Compound & Symmetry & Case & Functional & Remark & Result & expt. \\
\hline
(10$\bar{1}$0) ZnMo$_2$ surface & P$\bar{3}$m1, No. 164 & 15.3 Å film & GGA-PBEsol & - & E$_{surf}$ 3.20 J/m2 & - \\
Au2ZnAl2 & Pmmn & (100) surface, 10.7 Å film & HSE06 hybrid DFT & - & work function 4.62 eV & - \\
PtCo$_2$ & - & (110) thin film, about 7 Å thick ({100} on the underlying cubic axes) & AM05 & - & work function 4.73 eV & - \\
Sn$_3$GeSi$_{10}$ & Cm, No. 8 & substitutional P impurity at the Si site (site 9 of 10), 1 in 50 & r2SCAN meta-GGA & - & ΔE$_{sub}$ 0.49 eV & - \\
(010) Ag$_2$CaGeF$_8$ surface & Cmmm, No. 65 & 11.4 Å film & HSE06 hybrid DFT & - & mean nearest-neighbor separation 1.983 angstrom; film thickness (nucleus to nucleus) 10.31 angstrom; minimum distance between any two atoms 1.784 angstrom & - \\
W2SSe3 & Pmm2 & As substituting for Se (site 1 of 3), 1 in 12 & rVV10 & doubtful & M$_{tot}$ per cell 0.400 μB; maximum spin magnetic moment on a single atom 0.052 μB & - \\
Co$_2$MnGe & Cmmm, No. 65 & - & GGA-PBEsol & - & net magnetic moment μ 1.25 μB/atom & Co2MnGe (L21, Fm-3m): saturation moment per atom = 1.28 μB (spontaneous magnetisation at 4.2 or 5 K) \\
(001) Ru$_3$Cr surface & Pmmn, No. 59 & 4.6 Å film & r2SCAN meta-GGA & - & calculated band gap E$_g$ 0.00 eV & - \\
Ta3Fe & Pm-3n & - & r2SCAN meta-GGA & - & electronic DOS in a window of about ±0.4 eV centered on the Fermi energy 0.683 states/eV per atom & - \\
TiCrMnAl & F-43m & - & HSE06 hybrid DFT & doubtful: it includes the strain energy of another functional's geometry & formation energy from the elements 0.00 eV atom⁻¹ & - \\
Bi$_3$SeS$_3$ & P2$_1$/m, No. 11 & substitutional Sb impurity at the Se site, 1 in 4 & rev-vdW-DF2 & - & electronic DOS in a window of about ±0.4 eV centered on the Fermi energy 0.299 states/eV per atom & - \\
(110) AlZnTi$_2$ surface & P4/mmm, No. 123 & 3.9 Å film & HSE06 hybrid DFT & doubtful: it includes the strain energy of another functional's geometry & E$_{surf}$ 1.82 J/m2 & - \\
SnPb$_6$Se$_2$Te$_5$ & I4mm, No. 107 & substitutional As impurity at the Te site (site 1 of 5), 20% As & r2SCAN meta-GGA & - & length of lattice vector a 4.472 angstrom; unit-cell edge length c 44.66 angstrom; ⟨d⟩ from the doped site to its 6 NNs 3.093 angstrom; relative change in volume per atom -4.361 % & - \\
BaCF & C2/m, No. 12 & - & PET-MAD-S 1.6 (machine-learned potential) & - & Voigt–Reuss–Hill shear modulus 20.09 GPa; VRH Young's modulus 52.90 GPa; Poisson's ratio ν$_H$ in the Hill approximation 0.317; longitudinal sound velocity v$_l$ (polycrystalline) 4.157 km/s; transverse acoustic velocity v$_T$ in polycrystalline form 2.154 km/s; elastic Debye temperature θ$_D$ 258.1 K & - \\
(111) Ag$_2$Pd$_6$B surface & Fm$\bar{3}$m, No. 225 & 13.9 Å film & r2SCAN meta-GGA & - & electronic DOS in a window of about ±0.2 eV centered on the Fermi energy 0.386 states/eV per atom & - \\
InZn$_2$Rh$_8$Sc$_4$Ge & C2/m, No. 12 & - & r2SCAN meta-GGA & - & avg. distance from In to its 8 NNs 2.746 angstrom; avg. distance from Ge to its 8 NNs 2.655 angstrom & - \\
GaRu$_5$Ti$_4$ & P4/mmm, No. 123 & substitutional Si impurity at the Ga site, 1 in 4 & r2SCAN meta-GGA & - & ΔE$_{sub}$ -0.55 eV & - \\
PtSn$_2$S$_5$Se & Cm, No. 8 & 2D sheet, 1 layer & HISS & - & calculated E$_g$ (direct) 3.014 eV & - \\
(001) Cu$_2$Au$_5$ surface & C2/c, No. 15 & 3.6 Å film & HSE06 hybrid DFT & - & electronic DOS in a window of about ±0.2 eV centered on the Fermi energy 0.311 states/eV per atom & - \\
PtCa$_2$O$_4$ & Pbam, No. 55 & neutral Pt on the Ca site, 28-atom cell, from the pure elements & SevenNet-l3i5 (machine-learned potential) & - & formation energy E$_f$ 6.11 eV & - \\
TiMo3S6Se2 & Pmm2 & neutral Mo vacancy (next to 6 S), 24-atom cell & vdW-DF-cx & doubtful: the cell, or its vacuum, may be too small for this result & electronic DOS in a window of about ±0.4 eV centered on the Fermi energy 0.219 states/eV per atom & - \\
(100) In$_2$STe$_2$ surface & Imm2, No. 44 & 6.5 Å film & rev-vdW-DF2 & - & IP 5.64 eV & - \\
Nb3WSi2C6 & P3m1 & Al substituting for Si (site 1 of 2), 1 in 6 & r2SCAN meta-GGA & - & ΔE$_{sub}$ -0.57 eV & - \\
(110) AlNiS$_2$ surface & I$\bar{4}$2d, No. 122 & 5.5 Å film & MACE-MPA-0 (machine-learned potential) & - & E$_{surf}$ 0.39 J/m2 & - \\
MnCuCs$_2$Cl$_6$ & I4/mmm, No. 139 & neutral Cs vacancy, 30-atom cell & r2SCAN meta-GGA & - & M$_{tot}$ per cell 11 μB; maximum spin magnetic moment on a single atom 3.975 μB & - \\
AlGa$_2$AsSe$_3$ & Cm, No. 8 & substitutional Hg impurity at the Al site, 1 in 6 & TM & doubtful: the run may have ended in a false, metastable or unconverged electronic or spin state & maximum spin magnetic moment on a single atom 0.112 μB & - \\
InSc$_3$Y$_2$N$_6$ & Pm, No. 6 & neutral Sc vacancy (site 1 of 3), 24-atom cell & HSE06 hybrid DFT & - & calculated E$_{LUMO}$ − E$_{HOMO}$ 0.000 eV & - \\
YMg$_3$ & Pm$\bar{3}$m, No. 221 & - & HSE03 & doubtful & electronic DOS in a window of about ±0.4 eV centered on the Fermi energy 0.699 states/eV per atom & - \\
(010) Pd$_4$Pt$_5$ surface & Immm, No. 71 & 8.3 Å film & r2SCAN meta-GGA & - & electronic DOS in a window of about ±0.2 eV centered on the Fermi energy 2.032 states/eV per atom & - \\
Sc$_8$Si$_3$Te$_4$Se & R$\bar{3}$m, No. 166 & neutral Te on the Si site, 32-atom cell & r²SCAN+SOC & - & electronic DOS in a window of about ±0.4 eV centered on the Fermi energy 0.404 states/eV per atom & - \\
SnHfSSe$_3$ & Pm, No. 6 & 2D sheet, 1 layer & MS-B86bl & - & electron affinity (EA) 5.89 eV & - \\
Ti$_4$C$_3$Bi & P6$_3$/mmc, No. 194 & substitutional Hf impurity at the Ti site (6-fold site), 12.5% Hf & r2SCAN meta-GGA & - & length of lattice vector a 3.202 angstrom; unit-cell edge length c 23.83 angstrom; ⟨d⟩ from the doped site to its 6 NNs 2.311 angstrom; relative change in volume per atom 2.430 % & - \\